Simulation summary

| Crystal | Space group | Case | Method | Remark | Result |
|---|---|---|---|---|---|
| TiZnPt10P2 | I4/mmm | - | PET-MAD-S 1.6 (machine-learned potential) | - | bulk modulus 205 GPa |
| Ru8Ga | I4/mmm | using the Cu8Ga cell parameters | PET-OMat-S (machine-learned potential) | - | G_Hill 219.2 GPa; Young's modulus E in the Hill approximation 577.0 GPa; C11 852.5 GPa; C12 313.1 GPa; C13 415.7 GPa; C33 717.8 GPa |
| In3Ga2P5 | P4/mmm | - | MS1 | - | cell volume per atom 21 Å^3/atom |
| WRu6Al5 | Cmmm | - | HSEsol | - | theoretical E_gap 0.0 eV |
| CdZn7Te8 | P3m1 | - | GGA-PBEsol | - | effective mass of electrons 0.08 m₀ |
| Pb2HfZrO6 | Fm-3m | - | AM05 | doubtful | hole effective mass m_h* harmonically averaged over directions 1.594 m₀ |
| NbCrW4CN5 | Pm | - | r2SCAN meta-GGA | - | magnetic moment per atom 0.2 μB/atom |
| BaSc2Te4O12 | P-1 | -1.2% uniaxial deformation along [100] | HSE06 hybrid DFT | - | E_onset (α = 10 μm⁻¹) 5.060 eV; spectral reflectance at 589 nm 10.31 %; index of refraction at 589 nm 1.946; extinction coefficient k at 589 nm 0.000; index of refraction at 193 nm 2.434; extinction coefficient k at 193 nm 0.818 |